Calculated properties

formula  space group  system  method  remark  result
Ta3InC  Cmcm  -  r2SCAN  -  D(E) averaged from about 0.2 eV below to about 0.2 eV above EF 0.366 states/eV per atom
intermetallic HfZr2Ag  P4/mmm, No. 123  -  HISS  -  D(E) averaged from about 0.2 eV below to about 0.2 eV above EF 0.573 states/eV per atom; average vF 3.011 10⁵ m/s
MgIrP (magnesium iridium phosphide)  P-6m2, No. 187  -  TM  -  D(E) averaged from about 0.2 eV below to about 0.2 eV above EF 0.480 states/eV per atom
intermetallic MgYScPt2  I-4m2, No. 119  -  r2SCAN  -  D(E) averaged from about 0.2 eV below to about 0.2 eV above EF 0.670 states/eV per atom
Y2AgO2 (yttrium silver oxide)  I4/mmm, No. 139  -  LDA  -  D(E) averaged from about 0.2 eV below to about 0.2 eV above EF 0.199 states/eV per atom
NiCu3In2  P-3m1  -  r2SCAN  -  D(E) averaged from about 0.2 eV below to about 0.2 eV above EF 0.299 states/eV per atom
Co2PtPdSi2 (cobalt platinum palladium silicide)  P4mm, No. 99  under uniaxial strain of +2.25% in the [110] direction, other dimensions fixed  PBEsol  -  D(E) averaged from about 0.2 eV below to about 0.2 eV above EF 0.790 states/eV per atom; energy difference ΔE with respect to the unstrained lattice 6.500 meV/atom; uniaxial stress (+ tensile, − compressive) 7.082 GPa
Ba2PdAuP2 (barium palladium gold phosphide)  P-6m2, No. 187  -  LDA  doubtful: the average over energy may be far from the value at the Fermi level itself, and can even change the other way  D(E) averaged from about 0.2 eV below to about 0.2 eV above EF 0.225 states/eV per atom
intermetallic TiNb2Al  P4_2/mmc, No. 131  -  HSE06  -  D(E) averaged from about 0.2 eV below to about 0.2 eV above EF 0.895 states/eV per atom
Ba2CaTaSe6 (barium calcium tantalum selenide)  C2/m, No. 12  -  LDA  -  D(E) averaged from about 0.2 eV below to about 0.2 eV above EF 0.482 states/eV per atom
NaAlVO4 (sodium aluminum vanadium oxide)  I-4, No. 82  -  PBEsol  -  D(E) averaged from about 0.2 eV below to about 0.2 eV above EF 0.655 states/eV per atom; degree of spin polarisation around EF 100 %; G_VRH 18.29 GPa; aggregate Young's modulus Y (VRH) 48.04 GPa; C11 73.98 GPa; C12 29.40 GPa
W2O3 (tungsten oxide)  P6_3/mmc, No. 194  -  HSE06+D3(BJ)  -  D(E) averaged from about 0.2 eV below to about 0.2 eV above EF 0.406 states/eV per atom
Ti2MoNbRu4  P4/mmm  -  r2SCAN+D3(BJ)  -  D(E) averaged from about 0.2 eV below to about 0.2 eV above EF 1.067 states/eV per atom
MoSi2  P4/mmm  on the lattice of FeSi2  LDA  -  D(E) averaged from about 0.2 eV below to about 0.2 eV above EF 0.644 states/eV per atom; average vF 3.925 10⁵ m/s
Sc2HfAu2  P-3m1  -  HSEsol  -  D(E) averaged from about 0.2 eV below to about 0.2 eV above EF 0.502 states/eV per atom
InAu2Sb (indium gold antimonide)  Pm, No. 6  [010] axis strained uniaxially by -1.5%  HSEsol+SOC  doubtful: it relaxed to a cell whose proportions differ from the given one's by over 8%  D(E) averaged from about 0.2 eV below to about 0.2 eV above EF 0.317 states/eV per atom; average vF 10.21 10⁵ m/s; energy difference ΔE with respect to the unstrained lattice 0.607 meV/atom; uniaxial stress (+ tensile, − compressive) -0.598 GPa
Mn4Al3Si (manganese aluminum silicide)  P4/mmm, No. 123  +1.5% isotropic strain within the (001) plane  SCAN+rVV10  -  D(E) averaged from about 0.2 eV below to about 0.2 eV above EF 0.706 states/eV per atom; degree of spin polarisation around EF -44.56 %; maximum site-projected spin moment 2.946 μB
LaFe2SbAs  Cmcm  -  HISS  doubtful: the cell isn't fully relaxed  D(E) averaged from about 0.2 eV below to about 0.2 eV above EF 0.305 states/eV per atom; degree of spin polarisation around EF -37.55 %; maximum site-projected spin moment 3.281 μB
AlB2-type ScB2  -  [0001] axis strained uniaxially by +1.5%  PBEsol  -  D(E) averaged from about 0.2 eV below to about 0.2 eV above EF 0.317 states/eV per atom; average vF 6.047 10⁵ m/s; energy difference ΔE with respect to the unstrained lattice 2.418 meV/atom; uniaxial stress (+ tensile, − compressive) 5.417 GPa
HfMoS2Te2  P-3m1  -  LDA  -  D(E) averaged from about 0.2 eV below to about 0.2 eV above EF 0.806 states/eV per atom; maximum site-projected spin moment 0.000 μB
PtAlSi  F-43m  -  LDA  -  D(E) averaged from about 0.2 eV below to about 0.2 eV above EF 0.323 states/eV per atom; average vF 9.351 10⁵ m/s
intermetallic NiGaSn  F-43m, No. 216  -  PBEsol  -  D(E) averaged from about 0.2 eV below to about 0.2 eV above EF 0.351 states/eV per atom; average vF 9.379 10⁵ m/s; G_VRH 42.86 GPa; aggregate Young's modulus Y (VRH) 113.0 GPa; C11 160.9 GPa; C12 75.21 GPa
Mg2Pd3Sb (magnesium palladium antimonide)  P-3m1, No. 164  +1.2% isotropic strain within the (0001) plane  vdW-DF  -  D(E) averaged from about 0.2 eV below to about 0.2 eV above EF 0.344 states/eV per atom; half-trace of the in-plane stress tensor (compression negative) 1.900 GPa
intermetallic WTaAl2  Cmmm, No. 65  -  PBEsol  -  D(E) averaged from about 0.2 eV below to about 0.2 eV above EF 0.593 states/eV per atom; average vF 5.506 10⁵ m/s; intraband plasma frequency ωp (isotropic average) 6.373 eV; ⟨ρλ⟩ (orientational average) 8.470 10⁻¹⁶ Ω m²